orthorhombic Ta3N5 (001)/TiO2 (101) [I41/amd] heterojunction
functional: r2SCAN+rVV10 with HSE06 band edges
valence band offset ΔEv (positive if lower in TiO2): 1.87 eV
conduction band offset ΔEc (positive if lower in TiO2): 0.51 eV

Pm-3m BaZrO3(100) on Pnma MoO3(100)
functional: r2SCAN+rVV10 with HSE06 band edges
valence band offset ΔEv (positive if lower in MoO3): 1.97 eV
conduction band offset ΔEc (positive if lower in MoO3): 3.44 eV

Na0.5Ag0.5NbO3/SrSn0.75Ti0.25O3 on SrSn0.75Ti0.25O3(001)
functional: a dielectric-dependent hybrid with spin–orbit coupling
valence band offset ΔEv (positive if lower in SrSn0.75Ti0.25O3): 0.930 eV
calculated band gap Eg of Na0.5Ag0.5NbO3: 2.533 eV
calculated band gap Eg of SrSn0.75Ti0.25O3: 5.160 eV

crystalline MoNb/a-Al2O3 gate stack, with 2 O/nm² at the interface
functional: r²SCAN
remark: a learned potential made the glass; this method failed its lab check
metal gate effective work function: 4.073 eV

P4/nmm HfSiS(001) on P42/mnm NiF2(100)
functional: r2SCAN+rVV10
d_min (film–substrate): 2.89 Å
interface dipole Δ: -0.51 eV

Pm-3m HfRu(110) on Pm-3m KZnF3(110)
functional: r2SCAN+rVV10 with HSE06 band edges
remark: this method failed a lab check: a barrier's change between two metals on one substrate
Ec − EF at the interface: 2.80 eV
EF − Ev at the interface: 3.58 eV

Cmcm BaZnOS(010) on Pm-3m CsAu(100)
functional: r2SCAN+rVV10 with HSE06 band edges
valence band offset ΔEv (positive if lower in CsAu): -0.99 eV
conduction band offset ΔEc (positive if lower in CsAu): 1.32 eV

cubic LaPd3 (111) deposited on rhombohedral CaPtF6 (01-12)
functional: r2SCAN+rVV10
d_min (film–substrate): 2.23 Å
interface dipole Δ: -1.64 eV

tetragonal Sn (100) deposited on orthorhombic GeS (100)
functional: r2SCAN+rVV10
remark: this method failed a lab check: work of separation
separation work: 0.48 J/m2

orthorhombic Cr3C2 (001) deposited on ilmenite-type CaSnO3 (10-14)
functional: r2SCAN+rVV10
remark: this method failed a lab check: work of separation
separation work: 2.77 J/m2

Cu (001)/Si-terminated V3Si (111)
functional: r2SCAN+rVV10
ideal work of separation (W_sep): 3.32 J/m2
work of adhesion (limited to the metal's work of cohesion): 3.32 J/m2
equilibrium contact angle: 50 deg
metal–substrate distance: 1.21 Å

tetragonal Cu2HgSiTe4 (001) deposited on cubic Mg2Ge (110)
functional: r2SCAN+rVV10
separation work: 0.70 J/m2
d_min (film–substrate): 2.36 Å
interface dipole Δ: 0.29 eV

P4/nmm LaCuOSe(100) on I-42m Cu2CdSiTe4(110)
functional: r2SCAN+rVV10
separation work: 0.72 J/m2
d_min (film–substrate): 2.31 Å
interface dipole Δ: -1.28 eV

cubic SrMg (110) deposited on tetragonal PbTiO3 (100)
functional: r2SCAN+rVV10
remark: this method failed a lab check: work of separation
separation work: 1.92 J/m2

AlSb0.25As0.75/Ga0.375In0.625As, (001) orientation, at the in-plane lattice constant of Ga0.375In0.625As
functional: HSE06 with spin–orbit coupling
conduction band offset ΔEc (positive if lower in AlSb0.25As0.75): -0.793 eV
valence band offset ΔEv (positive if lower in Ga0.375In0.625As): -0.135 eV
calculated band gap Eg of AlSb0.25As0.75: 1.448 eV
calculated band gap Eg of Ga0.375In0.625As: 0.520 eV

body-centered tetragonal In (110) deposited on SiC (110) [F-43m]
functional: r2SCAN+rVV10
remark: this method failed a lab check: work of separation
separation work: 1.86 J/m2

orthorhombic CaH2 (001)/tetragonal Bi2O2Te (112) heterojunction
functional: r2SCAN+rVV10 with HSE06 band edges
valence band offset ΔEv (positive if lower in Bi2O2Te): -1.52 eV

GaN/a-Ta0.9Nb0.1O2.5 interface
functional: dielectric-dependent PBE0
remark: a learned potential made the glass
calculated Eg of the dielectric: 5.450 eV

Gd3Si5 on a Si (100) substrate, with segregated B
functional: r²SCAN
specific interfacial energy: 1.09 J/m2

AlN (#186)
functional: HSE
calculated VBM–CBM gap: 5.64 eV
observed: AlN (2H, P63mc): band gap 6.2 eV (300 K)

orthorhombic antiperovskite Sr3SiO (010) covered by fcc Ni (100)
functional: r2SCAN+rVV10 with HSE06 band edges
remark: this method failed a lab check: a barrier's change between two metals on one substrate
Ec − EF at the interface: 0.97 eV
EF − Ev at the interface: -0.28 eV

Mo3Ge on an InGaAs2 (001) substrate
functional: r2SCAN with HSE06 band edges
remark: this method failed its lab check
Ec − EF at the interface: -0.05 eV
EF − Ev at the interface: 0.57 eV

Sr (001)/TaN-terminated ε-TaN-structured TaN (0001)
functional: r2SCAN+rVV10
remark: this method failed its lab check
ideal work of separation (W_sep): 2.63 J/m2
work of adhesion (limited to the metal's work of cohesion): 0.84 J/m2
equilibrium contact angle: 0 deg

a-SiO2/largely crystalline HfO2 stack with a dipole layer of 50% Ge/50% Y oxide
functional: r2SCAN with HSE06's opening
remark: a learned potential made the glass
calculated slab energy gap (Ec − Ev): 4.809 eV